First-principles data

Formula & Space group & Case & Method & Remark & Result \\
\hline
SnCl$_{2}$ adsorbed on hydroxylated α-Al$_{2}$O$_{3}$(0001) with 15.3 × 10¹⁴ bridging OH per cm² & - & coverage 0.73 × 10¹⁴ cm⁻², molecular state & r2SCAN+rVV10 & - & net charge of the adsorbed species by Bader partitioning -0.07 e; ΔE$_{vac}$ on adsorption 1.24 eV \\
gas-phase ion-pair formation e⁻ + GaH2(OiPr) → GaH(OiPr)⁺ + H⁻ + e⁻ & - & - & CCSD(T)//ωB97X-D3(BJ) & not checked against measurements & 0 K thermochemical threshold energy 9.49 eV \\
SiH$_{3}$N(CH$_{3}$)$_{2}$/NiSi(111) with mixed Ni/Si termination & - & - & RPBE//rev-vdW-DF2 & the same calculation in rev-vdW-DF2 missed its lab check; some starts fell apart, so it may be short-lived & adsorption energy (negative values indicate binding) -0.09 eV; formation energy w.r.t. CH$_{4}$(g) + NH$_{3}$(g) + SiH$_{4}$(g) + H$_{2}$(g) 2.04 eV \\
amorphous SiO$_{2}$ surface bearing 4.1 OH groups per nm² & - & tricarbonyl(trimethylenemethane)ruthenium adsorbed on a full inhibitor layer of butyltrihydroxysilane (bound by Si(nBu)(OH)3 + H* → SiC4H11O2* + H2O; 2.8 per nm²), less one molecule per cell,, lateral cell area 1.45 nm², under 10 Pa of gas & transition-state theory on optB88-vdW//r2SCAN+rVV10 & not checked against measurements; one patch of a glass that a learned potential made; the slab has a lower form; with estimated vibrations & log₁₀ of the equilibrium fractional surface coverage of the undissociated molecule at 250 °C, reactions excluded -5.7 \\
gaseous SbCl2(SMe)⁻ & - & doublet, anion of: dichloro(methanethiolato)antimony & ωB97X-D3(BJ) & - & E$_{ZPE}$ 1.115 eV; smallest harmonic wavenumber 34 cm⁻¹; maximum harmonic vibrational wavenumber 3181 cm⁻¹ \\
OH-terminated m-HfO$_{2}$(-111) (terminal OH: 2.3 nm⁻², bridging OH: 2.3 nm⁻²) & - & surface Hf atom (bonded to 7 O; 1.9 Å below the surface's top heavy atom; one of 3 alike) & r2SCAN on r2SCAN+rVV10 geometries & - & initial-state Bader charge of Hf (no core hole) 2.65 e; Bader charge of Hf with the core hole (hole charge included) 2.79 e \\
thermal ALD cycle RuO$_{4}$ / purge / NH$_{3}$ / purge for Ru on Ru(0001) & - & doses: 10 Pa for 2 s then 100 Pa for 10 s, with 5 s purges & a mean-field microkinetic model on optB88-vdW//rev-vdW-DF2 (worse than guessing on published processes) & this model missed its lab check & T$_{low}$ of the atomic layer deposition window, scanned from 50 to 400 °C 400 °C; ALD process window, max. temperature (50–400 °C scanned) 400 °C \\
F-43m GaAs with [C_As] = 1.4×10²¹ cm⁻³ (6.25% of As sites) & - & neutral dopants in a periodic supercell, undoped r2SCAN lattice parameters, without SOC & HSE06 on r2SCAN geometries & not checked against measurements & Fermi level position below the VBM in a rigid-band model of the undoped host with the same number of holes 0.354 eV; rigid-band density of states at the Fermi level of the undoped host at the same hole concentration 6.2e+21 per eV per cm³ \\
bond cleavage in Mo(NH$_{2}$)Cl$_{3}$* yielding Mo(NH$_{2}$)Cl$_{2}$* and Cl* on the Mo/N-terminated (001) facet of β-phase Mo$_{2}$N & - & - & RPBE//rev-vdW-DF2 & - & activation energy from the adsorbed reactant 0.54 eV \\
perovskite (BaTiO$_{3}$)_8 containing 1 substitutional Ca at Ba positions & - & space group R3m, zero stress & r2SCAN+rVV10 & not checked against measurements; functionals give different space groups & Ca-site ECoN 10.0; greatest distance of any Ca atom from its ideal site 0.32 angstrom; average length of the bonds to titanium 1.951 angstrom; shortest Ti bond length 1.867 angstrom; Ti-site ECoN 5.3; greatest distance of any Ti atom from its ideal site 0.21 angstrom \\
amorphous In-Ga oxide (In:Ga = 1:5) & - & Ga atom (bonded to 5 O; 3.08 Å from the defect) at interstitial H (charge -1; as a hydroxyl; nearest metals Ga at 2.6 Å, Ga at 2.6 Å, In at 2.8 Å, Ga at 3.1 Å and Ga at 3.1 Å) & r2SCAN meta-GGA & such values missed their lab check; a learned potential made the glass; metals trap two of the electrons, and in HSE06 such forms are almost never as stable as charge +1 & NQCC C_Q for Ga-71 17.3 MHz; asymmetry parameter of the nuclear quadrupole interaction 0.38 \\
smooth, adsorbate-free (211)-oriented BCC Mo surface & - & in-plane cell area 146 Å² & r2SCAN + Boltzmann transport & this method missed its lab check & degree of diffuse electron scattering, 1 - p (0 when purely specular) 0.383; resistivity size-effect coefficient per surface, Δρ × t, thick-film limit, average over current directions 4.39 μΩ cm nm; Δρ·d per surface, thick-film limit, I ∥ [1-1-1] 3.55 μΩ cm nm; Δρ·d per surface, thick-film limit, I ∥ [01-1] 5.24 μΩ cm nm; surface diffuseness 1 − p of the unrelaxed structure (0 = fully specular) 0.416; fully diffuse value of one surface's contribution to (ρ − ρ$_{0}$)d in a thick film 11.47 μΩ cm nm \\
zincblende BN & - & C in an interstitial position (C$_{i}$), defect charge +1, spin magnetic moment 1 μ$_{B}$ & r2SCAN meta-GGA & - & on-site IFC of C (softest axis) 20.1 eV/Å²; on-site force constant of C along the intermediate principal axis 41.1 eV/Å²; largest eigenvalue of the on-site force-constant matrix of C 88.3 eV/Å² \\
surface reaction CH$_{3}$N(C)CH$_{2}$_ads → CH$_{3}$NC_ads + CH$_{2}$_ads over Cu(111) & - & - & r2SCAN+rVV10//rev-vdW-DF2 & the same calculation in rev-vdW-DF2 missed its lab check; a stray imaginary mode, so a lower structure may lie near & activation energy from the adsorbed reactant 0.90 eV \\
Zr$_{3}$Cu$_{4}$Si$_{6}$ & #139 & r2SCAN-relaxed structure & r2SCAN meta-GGA & - & mean Fermi velocity v$_{F}$ 6.17 ×10⁵ m/s \\
amorphous In-Ga-Zn oxide (In:Ga:Zn = 4:1:1) & - & O atom (neighbours Zn at 1.93 Å (which has 4 O), Zn at 1.94 Å (4 O), In at 2.01 Å (5 O), Zn at 2.16 Å (5 O)), defect-free, quenched sample 1, 1 eV broadening, energy scale calibrated to ZnO's measured peak & r2SCAN with a full core hole & such values missed their lab check; a learned potential made the glass & O K-edge XANES onset energy at σ = 0.25 Mb 531.68 eV; E$_{centroid}$ (O K-edge XAS, 528–548 eV) 539.00 eV; oxygen K-edge absorption peak energy (1st of 3 peaks) 534.1 eV; energy of the 2nd of 3 maxima in the oxygen K-edge X-ray absorption spectrum 537.5 eV; oxygen K-edge NEXAFS peak position (3rd peak out of 3) 539.8 eV \\
non-crystalline In–Ga–Zn oxide with [In]:[Ga]:[Zn] = 1:1:4 & - & H atom (neighbours Zn at 1.64 Å (which has 3 O), Zn at 1.78 Å (4 O); nearest O at 2.49 and 2.57 Å) at interstitial H (charge -1; as H on metal; nearest metals Zn at 1.6 Å, Zn at 1.8 Å, In at 2.9 Å, Zn at 3.0 Å and In at 3.3 Å) & LAK on r2SCAN geometries & such values missed their lab check, which had only other elements; a learned potential made the glass; usually not the lowest form at this charge & ²H quadrupole coupling C_Q (eQV_zz/h) 0.062 MHz; asymmetry parameter of the nuclear quadrupole interaction 0.38 \\
an interstitial O2 molecule in amorphous InGaZnO4 of low density (4.75 g/cm³) & - & at a site beside a void where it rests at charge 0 as a triplet O2 molecule, with O bonded to no metal, and O bonded to no metal & HISS & a learned potential made the glass; not checked against measurements, and a related check on crystals missed; one site in one model; includes a lasting rearrangement of the glass & correlation energy U 0.60 eV \\
non-crystalline In–Ga–Zn oxide with [In]:[Ga]:[Zn] = 3:2:1 & - & O atom (bonded to 1 In, 1 Ga and 1 Zn; 3.07 Å from the defect) at an O vacancy holding one H (charge +1; as H on metal; the missing O was bonded to 3 In and 1 Ga; nearest metals In at 1.9 Å, In at 2.2 Å, In at 2.6 Å, Ga at 2.7 Å and In at 3.8 Å) & r2SCAN meta-GGA & not checked against measurements; a learned potential made the glass; without the cell's charged background, about 0.2 eV higher per unit of positive charge; with the core hole its sign may differ & initial-state O 1s core-level shift (CLS) from the mean O binding energy in the defect-free film -0.08 eV; O 1s BE shift (initial state only, same atom, defective minus pristine) -0.14 eV \\
Ga dangling bond back-bonded to three N atoms near the interface of SiO$_{2}$ on the polar faces of Al$_{0.25}$Ga$_{0.75}$N & - & 0.6 Å deep in Al$_{0.25}$Ga$_{0.75}$N, measured from interface 1, its cation face (0001) adjoining SiO$_{2}$ & r2SCAN meta-GGA & one site in one model; shallow levels aren't counted & stable defect charge at E$_{F}$ − E$_{V}$ = 0, with E$_{V}$ that of Al$_{0.25}$Ga$_{0.75}$N 1 e; stable charge state at the CBM of Al$_{0.25}$Ga$_{0.75}$N 0.00 e \\
F-43m SiGe containing 7.3×10²⁰ cm⁻³ of Bi_Si defects (3.12% of Si sites) & - & ordered-alloy model without spin-orbit coupling, periodic arrangement of neutral dopant atoms, undoped bulk r2SCAN cell dimensions & HSE06 on r2SCAN geometries & not checked against measurements & ΔE$_{V}$ on doping (host-core aligned) -0.014 eV; VBM spectral weight 98 %; fraction of the valence band edge state on bismuth 3.1 %; CBM shift upon doping, with host-core alignment -0.088 eV; spectral weight P$_{Km}$(k) of the conduction band edge state 87 %; Bi share of the CB edge 5.6 % \\
Ti(cyclo[CCHCHCHCH])Cp adsorbed on Si-terminated C49-TiSi2(021) (axes a < c < b) & - & - & optB88-vdW//rev-vdW-DF2 & the same calculation in rev-vdW-DF2 missed its lab check & ΔE$_{f}$ (vs. Ti(s), CH$_{4}$(g), H$_{2}$(g)) 8.01 eV \\
gaseous HfCl3I & - & name: trichloroiodohafnium & ωB97M-V//ωB97X-D3(BJ) & not checked against measurements & ionisation energy (vertical) 10.18 eV; adiabatic IP 9.85 eV; EA_adiab 1.34 eV \\
a-InZnO (In:Zn = 1:5) & - & O atom (neighbours Zn at 1.92 Å (which has 4 O), Zn at 1.94 Å (4 O), Zn at 1.96 Å (4 O), Zn at 2.02 Å (4 O)), defect-free, melt-quenched sample 2 & r2SCAN ΔSCF & not checked against measurements; a learned potential made the glass & ΔBE(O 1s) relative to the O mean in the defect-free film 0.22 eV \\
the gas-phase dissociative electron attachment e⁻ + SnO(OH)2 → Sn(OH)2 + O⁻ & - & - & r2SCAN-D4//ωB97X-D3(BJ) & not checked against measurements & 0 K thermochemical threshold energy 1.04 eV \\
Zr-substituted rutile TiO$_{2}$ (1 Zr_Ti per 8-f.u. cell) & - & monodomain P1 film, (101) orientation, epitaxially clamped to SnO$_{2}$, axes of the rutile aristotype, constant-strain response at 0 K & GGA-PBEsol & the same calculation in r2SCAN+rVV10 missed its lab check; for one orientation of the dopants; the cell is polar, so this may be a frozen ferroelectric's response; undoped rutile TiO2 comes out much too soft & ⟨ε$_{s}$⟩ 106; through-thickness static relative permittivity 127; static κ along the a axis 72.9; static κ along the b axis 77.6; static ε$_{r}$ along c 167 \\
Si-Ge bond oxidation by H$_{2}$O$_{2}$ + F⁻ (aqueous, SiGe cluster model Si(GeH$_{3}$)(OH)$_{2}$-GeH$_{3}$) & - & 3 additional explicit water molecules, 1 M preassociated etchant, stepwise oxidation & PBE0-D3(BJ)/SMD//B3LYP-D4 & this method missed its lab check; ωB97M-V's barriers for Ge and SiGe are far above those from measured etch rates & Gibbs free energy barrier at 25 °C (largest rise from the reactants or any preceding minimum) 47.8 kJ/mol; log10 of the Eyring rate constant per bond (s⁻¹) at 25 °C and 1 M preassociated etchant 4.4 \\
gas-phase ion-pair formation e⁻ + NiCl2(OMe2) → NiCl2⁻ + Me2O⁺ + e⁻ & - & - & B2GP-PLYP-D3(BJ)//ωB97X-D3(BJ) & not checked against measurements & 0 K thermochemical threshold energy 7.38 eV \\
cell of 16 MgO formula units in the NaCl structure with 4 Ba substituting for Mg & - & disorder modeled by one quasirandom supercell at zero stress & DFT-LDA & not checked against measurements; the rock-salt cell is probably only metastable; the rock-salt cell is partly reconstructed & energy relative to 0.75 rock-salt MgO + 0.25 rock-salt BaO 517.6 meV per formula unit \\
the aqueous reaction Si(OH)(NH2)3 + H2O → NH3 + Si(OH)2(NH2)2 & - & undissociated molecules at 1 mol/L in pure water, no explicit solvent & DLPNO-CCSD(T)/CBS//B3LYP-D4 plus ωB97M-V/SMD solvation & checked against only a few measurements & Gibbs free energy of reaction at 25 °C -50.1 kJ/mol \\
Si(100)-p(2×2) (clean, buckled dimers) & - & Ti atom (in Br3Ti; bonded to 3 Br, and to 4 Si of the surface) of reacted TiBr4 (split into Br3Ti (on Si) and Br (on Si)), coverage = 0.85/nm2 & HSE06 ΔSCF on r2SCAN+rVV10 geometries & its lab check passed, but had no case like this; its calibration, in a metal, may not carry over; other products may be lower; less sure, as electrons probably drifted into a level that the hole pulls down; less sure for a transition metal in a compound & titanium 2p3/2 ionisation energy referred to the adsorbate-free surface's vacuum level after calibration against a single measured line 460.55 eV \\
K adatom on free-standing 1L 1H-WS$_{2}$ with a V_W + 3V_S defect complex of adjacent sites, cut from the upper face & - & adsorbed from below & r2SCAN+rVV10 & this method missed its lab check & h above the central plane of the sheet -3.33 angstrom \\